SrO [#194] was studied in vdW-DF-cx, where its energy difference ΔE vs. the rock salt (B1) structure equals 126.5 meV atom⁻¹.
Within r²SCAN, RbI [#216] is found to have an energy difference ΔE vs. the rock salt (B1) structure of 136.7 meV atom⁻¹.
B2 CaO was studied in RPA@r2SCAN, where its energy difference ΔE vs. the rock salt (B1) structure equals 502.7 meV atom⁻¹.
Within LDA, BaO [P63/mmc] (started as wurtzite) is found to have an energy difference ΔE vs. the rock salt (B1) structure of 46.19 meV atom⁻¹.